Relaxed structures from a DFT study of the reaction HF* → F* + H* on Si-terminated tetragonal WSi2(112) precovered with 16.9 F per nm²

They can include metastable forms and reference structures, such as a clean host or a free molecule. Learned potentials proposed many of the starting structures, and made any amorphous part.

A slab (F21Si60W24), relaxed in rev-vdW-DF2 with the first 48 atoms held:
105
Lattice="12.8777 0 0 -3.2607 9.6582 0 0 0 25" pbc="T T F"
Si 3.079 3.092 6
Si 9.518 3.092 6
Si -0.154 6.311 6
Si 6.285 6.311 6
Si 3.051 9.531 6
Si 9.49 9.531 6
Si 5.51 2.3 6.67
Si 11.949 2.3 6.67
Si 2.276 5.519 6.67
Si 8.715 5.519 6.67
Si -0.957 8.739 6.67
Si 5.482 8.739 6.67
W 1.479 1.485 7.322
W 7.918 1.485 7.322
W 4.685 4.705 7.322
W 11.124 4.705 7.322
W 1.451 7.924 7.322
W 7.89 7.924 7.322
Si 3.887 0.671 7.973
Si 10.326 0.671 7.973
Si 0.654 3.89 7.973
Si 7.093 3.89 7.973
Si 3.86 7.109 7.973
Si 10.299 7.109 7.973
Si 3.085 3.098 8.643
Si 9.524 3.098 8.643
Si -0.148 6.317 8.643
Si 6.29 6.317 8.643
Si 3.057 9.537 8.643
Si 9.496 9.537 8.643
W 5.493 2.283 9.294
W 11.932 2.283 9.294
W 2.26 5.503 9.294
W 8.699 5.503 9.294
W -0.973 8.722 9.294
W 5.465 8.722 9.294
Si 1.462 1.468 9.946
Si 7.901 1.468 9.946
Si 4.668 4.688 9.946
Si 11.107 4.688 9.946
Si 1.435 7.907 9.946
Si 7.874 7.907 9.946
Si 3.893 0.676 10.616
Si 10.332 0.676 10.616
Si 0.66 3.896 10.616
Si 7.099 3.896 10.616
Si 3.866 7.115 10.616
Si 10.304 7.115 10.616
W 9.514 3.075 11.236
W -0.168 6.303 11.229
W 3.029 9.512 11.241
W 9.478 9.517 11.25
W 3.051 3.071 11.252
W 6.268 6.296 11.317
Si 2.21 5.473 11.914
Si 5.467 2.21 12.046
Si 11.89 2.269 12.035
Si 8.721 5.444 12.032
Si -1.012 8.693 11.951
Si 5.394 8.725 12.032
Si 1.441 7.931 12.445
Si 1.452 1.472 12.473
Si 7.951 1.488 12.507
Si 4.633 4.606 12.494
Si 11.145 4.718 12.513
Si 7.89 7.916 12.498
W 10.369 0.668 13.228
W 7.129 3.884 13.209
W 0.704 3.955 13.212
W 3.794 7.09 13.229
W 10.353 7.141 13.194
W 3.858 0.659 13.271
Si 5.92 6.001 13.859
Si 9.018 8.925 14.334
Si 2.409 2.493 14.378
Si 9.078 2.578 14.362
Si -0.63 5.853 14.371
Si 2.316 5.477 14.516
Si 2.277 8.898 14.524
Si -0.857 8.64 14.61
F 10.14 3.749 14.94
F 6.33 2.749 14.992
F 6.186 9.214 15.024
Si 11.674 1.717 15.078
Si 4.831 2.027 15.123
F -0.293 3.108 15.053
Si 8.116 5.148 15.107
F 9.408 6.171 15.086
F 0.313 7.2 15.07
Si 4.759 8.362 15.086
F 7.1 0.177 15.212
F 0.261 0.771 15.188
F 4.142 3.561 15.323
F 6.946 6.551 15.299
F 8.622 2.067 15.829
F 8.594 8.488 15.838
F 2.069 2.315 15.949
F -1.043 5.407 15.866
F 2.252 5.431 16.117
F 2.014 8.525 16.073
F -1.188 8.863 16.164
F 4.902 1.532 16.627
F 11.249 1.679 16.601
F 8.033 4.713 16.625
F 4.811 7.879 16.594
